- strontium iron niobate (space group No. 14): r2SCAN meta-GGA (remark: not the ground state) largest spin moment on one atom 4.068 μB
- CsRhS$_{2}$ (space group No. 12): HSE06 hybrid DFT density 5.620 g/cm³, mean distance to the nearest neighbour 2.654 Å, mean distance from S to its 3 nearest neighbours 2.418 Å
- Bi$_{2}$InO$_{4}$F (space group No. 12), (010) slab, d$_{slab}$ = 8.5 Å: vdW-DF-cx ionization potential 5.54 eV
- BaAgSb (space group No. 109): DFT (PBEsol) formation energy -0.76 eV/atom
- ordered GaP$_{0.25}$Sb$_{0.75}$ (space group No. 215): HSE06 hybrid DFT calculated band gap 0.56 eV
- Nb$_{3}$Mo$_{3}$CoAl (space group No. 146), Fe atom occupying a Co lattice site, 1/4 substitution: SOGGA density of states within about 0.4 eV of the Fermi level 1.040 states/eV per atom, spin polarisation near the Fermi level 6.27 %, net spin moment of the cell 7.188 μB, largest spin moment on one atom 1.786 μB
- InBiS (space group C2/m), sheet, 1 layer: PET-OMat-S+D3(BJ) (machine-learned potential) formation energy -0.22 eV/atom
- CoPSe (space group Pbca): SevenNet-0 (machine-learned potential) bulk modulus 119 GPa
- CuTeSeCl (space group No. 14), freestanding sheet, thickness of 3 layers: r2SCAN+D4 hole mass (harmonic mean over directions) 1.655 m_e
- NaBa3Ta2O9 (space group P-3m1), F substituting for O (next to 2 Ta), 1 in 18: HSE06 hybrid DFT density of states within about 0.4 eV of the Fermi level 0.369 states/eV per atom
- layered perovskite NaLaTiO$_{4}$, (100) slab, d$_{slab}$ = 5.6 Å: r2SCAN meta-GGA electron affinity 1.95 eV
- CsMg$_{4}$As$_{3}$ (space group No. 123), neutral Cs interstitial, pure-element reservoirs, 32-atom supercell: DFT (PBEsol) formation energy 2.12 eV
- Ba$_{2}$Ag$_{3}$Al$_{4}$Sn (space group No. 21): r2SCAN meta-GGA density of states within about 0.4 eV of the Fermi level 0.507 states/eV per atom
- Fe$_{2}$CoPt$_{3}$ (space group No. 123), Ni atom occupying a Co lattice site, 12.5% Ni doping: r2SCAN meta-GGA lattice constant a 2.718 Å, lattice constant c 22.28 Å, mean distance from the doped site to its 12 nearest neighbours 2.670 Å, change in volume per atom 0.031 %
- Hf$_{6}$FeNi (space group No. 139): DFT (PBEsol) formation energy -0.16 eV/atom
- Fe$_{3}$Al$_{2}$ (space group No. 43), (010) slab, d$_{slab}$ = 12.3 Å: r2SCAN meta-GGA (remark: doubtful: a label or description may not fit the structure that was computed) work function 4.36 eV
- BaPd$_{2}$Al$_{5}$ (space group No. 71), neutral Pd monovacancy, pure-element reservoirs, 32-atom supercell: HSE06 hybrid DFT (remark: doubtful: it includes the strain energy of another functional's geometry) formation energy 3.06 eV
- Ba2CuGa3Ge4 (space group C222), Zn substituting for Ga (4-fold site), 1 in 9: SG4 density of states within about 0.4 eV of the Fermi level 0.303 states/eV per atom
- Cu2La2O2SSe (space group P4mm): HSE06 hybrid DFT calculated band gap 2.86 eV
- Ir$_{2}$NiO$_{6}$ (space group No. 136): HSE06 hybrid DFT density of states within about 0.4 eV of the Fermi level 0.264 states/eV per atom, spin polarisation near the Fermi level 44.51 %, largest spin moment on one atom 1.679 μB
- Hf$_{2}$ZrNbN$_{4}$ (space group No. 187), W atom occupying a Zr lattice site, 1/4 substitution: HSE06 hybrid DFT density of states within about 0.4 eV of the Fermi level 0.286 states/eV per atom
- Ba$_{2}$Ca$_{4}$AlPb (space group No. 2): r2SCAN+rVV10 density of states within about 0.4 eV of the Fermi level 0.718 states/eV per atom
- Nb3VO10 (space group Pm): DFT (PBEsol) calculated band gap 1.68 eV
- YMg$_{7}$C$_{8}$N$_{16}$ (space group No. 10), two solute atoms far from each other: OFR2 (remark: doubtful: it includes the strain energy of another functional's geometry) interaction energy of the pair (negative for attraction) -0.049 eV
- Sc2As (space group P4/nmm), (001) surface, 14.8 Å film: HISS+SOC work function 2.39 eV
- sodalite-type tetracalcium trialuminate: HSE12s calculated widest gap near the Fermi level 5.830 eV, calculated gap between filled and empty levels 5.830 eV
- ordered MgS$_{0.2}$Te$_{0.8}$ (space group No. 44): r2SCAN meta-GGA volume 31.1 Å³/atom
- HfNb$_{2}$Te$_{6}$ (space group No. 12), freestanding sheet, thickness of 2 layers: r2SCAN+rVV10 work function 4.97 eV
- ordered Cd$_{0.6}$Zn$_{0.4}$Se$_{0.2}$Te$_{0.1}$S$_{0.7}$ (space group No. 6): HSE06 hybrid DFT calculated band gap 1.16 eV
- ordered Ge$_{0.75}$Si$_{0.25}$C (space group No. 8), P atom occupying a C lattice site (site 3 of 3), 1/16 substitution: WC (remark: doubtful: it includes the strain energy of another functional's geometry) substitution energy -0.10 eV
- YZnGa$_{5}$ (space group No. 123), neutral Zn monovacancy, pure-element reservoirs, 28-atom supercell: r2SCAN+D3(BJ) formation energy -0.08 eV
- Ru$_{3}$Pd$_{4}$ (space group No. 12): HSE06 hybrid DFT formation energy 0.17 eV/atom